r2SCAN ΔSCF on r2SCAN+rVV10 geometries run on (2×2)-O/Ru(0001) (0.25 ML, hcp hollow), surface Ru atom (bonded to 9 Ru, and to O and C of the adsorbate; 1.2 Å below the adsorbate-free surface's top heavy atom; one of 2 alike) beside reacted W(CO)6 (split into C5O5W (on Ru) and CO (on Ru)), coverage 0.99 × 10¹⁴ cm⁻² (remark: its lab check passed, but had no case like this; other products may be lower) finished: E_B(Ru 3d5/2) (E_F = 0, calibrated to one experimental line) = 279.82 eV, XPS chemical shift of Ru 3d5/2 from the substrate component = -0.17 eV, initial-state component of the Ru 3d5/2 binding energy shift with respect to the substrate line = -0.16 eV, final-state component of the Ru 3d5/2 CLS (referenced to the substrate line) = -0.01 eV